First-principles data

formula & space group & system & method & remark & result & expt. \\
\hline
MgHgTe2 & Pmn21, No. 31 & +1.5% uniaxial strain along [010], other dimensions held & rev-vdW-DF2 & - & calculated bandgap 0.4 eV & - \\
WPdSi & Pnma, No. 62 & on the lattice of TiPdSi & HSE03 & - & calculated bandgap 0.0 eV & - \\
In5GaAs3Sb3 & Pmm2, No. 25 & - & DFT-PBEsol & - & frequency of the lowest Γ-point optical mode (negative values denote imaginary frequencies) 27.60 cm^-1; reflectance R at λ = 589 nm 41.44 %; 589 nm refractive index 3.904; 193 nm refractive index 0.787; imaginary refractive index (193 nm) 2.129 & - \\
Cu2SiTe3 & Cc, No. 9 & - & DFT (LDA) & - & calculated bandgap 0.2 eV & - \\
VAu4 & I4/m, No. 87 & spins parallel & vdW-DF2 & - & total magnetic moment per atom 0.3 μ_B/atom & VAu4 (I4/m): saturation moment per atom 0.2 μB (0 K, approximate value, ordered alloy) \\
Pb3SSe2 & P-3m1, No. 164 & - & DFT-r2SCAN & without LO-TO splitting & highest optical phonon frequency at Γ 202 cm^-1 & - \\
ScGaN2 & P-3m1 & - & DFT-r2SCAN & - & cell volume per atom 10 Å³ per atom & - \\
Sn2SeTe & - & sheet, on the lattice of Ge2SeTe & DFT (LDA) & - & work function Φ 3.8 eV & - \\
RuPdNi2B2 & Fmm2, No. 42 & -1.6% biaxial strain in the (010) plane & DFT-PBEsol & - & cell volume per atom 10 Å³ per atom & - \\
MoO3-II & P21/m, No. 11 & -1% biaxial strain in the (001) plane & r2SCAN+rVV10 & - & maximum distance from Mo to its first-shell neighbors 1.929 Å; strain perpendicular to the (001) plane 1.458 % & - \\
ScPt2Al & Fm-3m & - & r2SCAN+SOC & - & DOS within ~0.2 eV of EF 0.423 states/eV per atom; average Fermi velocity 7.265 10⁵ m/s & - \\
rock-salt GaN & Fm-3m, No. 225 & +1.5% biaxial strain in the (110) plane, other dimensions held & GFN1-xTB (tight binding) & - & E_strained − E_unstrained 4.026 meV/atom; mean in-plane stress σ∥ (positive = tensile) 3.631 GPa & - \\
Sr2Cr2O5 & Pmmm, No. 47 & - & sX-LDA & - & total magnetic moment per atom 0.7 μ_B/atom & - \\
UFeGa & P-62m, No. 189 & - & AM05 & - & total magnetic moment per atom 0.1 μ_B/atom & - \\
Mg2Rh2Ga3 & C2/m, No. 12 & - & DFT-PBEsol & - & cell volume per atom 16 Å³ per atom & - \\
LaInCl6 & C2/c, No. 15 & - & rev-vdW-DF2 & doubtful & harmonic mean of the directional hole effective masses 2.247 m_0 & - \\